Computed values

methylated amorphous SiO2 (a model of SiOCH), with 2.8 Si-CH3 and 1.4 OH per nm², carrying the product of O-H* + Ru(acac)2(CO)2 → O-Ru(acac)(CO)2* + Hacac, H2 adsorbed, 1.45 nm² supercell, gas pressure 10 Pa / transition-state theory on rev-vdW-DF2//r²SCAN+rVV10 (remark: not checked against measurements; one patch of a glass that a learned potential made; the slab may have a lower form) / lg θeq for molecular adsorption at 250 °C, with no reactions considered -7.4
bare Ru(0001) slab, H2O adsorbed on a full inhibitor layer of 1-hexyne (bound by BuCCH → C6H9* + ½ H2; 6.3 per nm²), 1.57 nm² surface unit cell / rev-vdW-DF2//r²SCAN+rVV10 (remark: r2SCAN+rVV10 missed its lab check on layers' densities and losses) / adsorption energy of the intact molecule, negative when bound -0.12 eV
bare Cu(111) slab, reaction Co(CO)3(NO) → Co(CO)2(NO)* + CO* at a full inhibitor layer of aniline (bound by aniline → C6H6N* + ½ H2; 5.4 per nm²), 1.48 nm² surface unit cell / rev-vdW-DF2//r²SCAN+rVV10 (remark: not checked against measurements; a surface atom is drawn up, over an unknown barrier) / energy of the adsorbed products relative to the separated reactants 2.00 eV
clean TiN(100) surface, dimethylbis(methylcyclopentadienyl)hafnium adsorbed, 1.78 nm² surface unit cell / transition-state theory on r²SCAN+rVV10 (remark: not checked against measurements) / Arrhenius desorption activation energy of the intact molecule at 250 °C 1.13 eV / log10 of the pre-exponential for desorption of the adsorbed molecule without reaction, in s⁻¹, at 250 °C 18.1 / log10 of the first-order rate constant for molecular desorption in s⁻¹ at 150 °C 4.7 / log10 of the first-order rate constant for molecular desorption in s⁻¹ at 250 °C 7.2 / log10 of the first-order rate constant for molecular desorption in s⁻¹ at 350 °C 9.0 / log10 of the first-order rate constant for molecular desorption in s⁻¹ at 450 °C 10.2